DFT results

atomic H adsorbed on Si-terminated hexagonal MoSi2(10-11) was studied in rev-vdW-DF2, where its d$_{min}$(H–Si), adsorbate H to surface Si equals 1.62 Å and its d$_{min}$(H–Mo), adsorbate H to surface Mo equals 2.01 Å.
atomic H adsorbed on Ni/Si-terminated NiSi(111) precovered with 2.6 Si per nm² (1.16 nm² cell) was studied in rev-vdW-DF2, where its d$_{min}$(H–Si), adsorbate H to surface Si equals 1.50 Å.